First-principles data

Ba2SnTeS6 (Pmn21) / PBEsol / electron effective mass: 0.71 electron masses
monoclinic C8H4Cl2N2 (C2/c, monoclinic), under 4 GPa pressure / HSE06+D3(BJ) / electron effective mass: 2.38 electron masses
monoclinic Li4CdN2 (lithium cadmium nitride) (C2/m, monoclinic), (0001) plane strained biaxially by -1.2% / LDA (remark: doubtful) / electron effective mass: 0.61 electron masses
tetragonal Ba3Sc2Cu2O5S2 (I4/mmm, tetragonal), +1% biaxial strain parallel to (110), zero out-of-plane strain / r2SCAN / electron effective mass: 0.46 electron masses
trigonal PbBi2O6 (lead bismuth oxide) (P-31m, trigonal) / PBEsol / electron effective mass: 0.37 electron masses
orthorhombic PbZrO3, (001) plane strained biaxially by +3% / rev-vdW-DF2 / electron effective mass: 0.37 electron masses
tetragonal Sr2ZnF6 (strontium zinc fluoride) (I4/mmm, tetragonal) / v2-sregTM / electron effective mass: 0.54 electron masses
tetragonal Cd2SeTe (P-4m2, tetragonal), uniaxially strained by +2% along [100] / PBEsol / electron effective mass: 0.04 electron masses
AlB4N5 (I-4), +1.5% uniaxial strain along [001] / PBEsol / electron effective mass: 0.41 electron masses
Sn3Si3N8 (C2), +0.5% uniaxial strain along [001] / r2SCAN / electron effective mass: 0.27 electron masses
rhombohedral C5N4 (R3c, rhombohedral), under +4.5% shear between [1-100] and [11-20] / r²SCAN+D3(BJ) (remark: doubtful) / electron effective mass: 2.07 electron masses
triclinic C4H6O2S2 (P-1, triclinic) / rVV10 (remark: doubtful) / electron effective mass: 4.06 electron masses